Calculated properties

## bare Rh(111), surface Rh atom (bonded to 9 Rh, and to Cl of the adsorbate; level with the adsorbate-free surface's top heavy atom; one of 3 alike) beside the adsorbed product of the step MoO2Cl2 → MoO2Cl* + Cl*, coverage 1.01 per nm²
r²SCAN on r²SCAN+rVV10 geometries results
remark: the product may have lower forms
Q_Bader of Rh (ground state): 0.08 e
atoms-in-molecules (AIM) charge on Rh with the core vacancy present and its charge counted: -0.04 e
spread of the Rh 3d5/2 initial-state shifts across like atoms (highest minus lowest): 0.10 eV